DFT results

N on O's site near the interface of amorphous HfO2 on amorphous In3GaZn2O8, 6.4 Å into the amorphous In3GaZn2O8 from interface 1, at a site bonded to 1 Ga + 2 In + 1 Zn by HISS (remark: one site in one model; a metastable level in HSE06; includes a wider rearrangement of the stack; the same calculation in HSE06 missed its lab check) => (+3/+2) charge transition level above the VBM of amorphous In3GaZn2O8 1.57 eV, (+1/0) charge transition level above the VBM of amorphous In3GaZn2O8 1.91 eV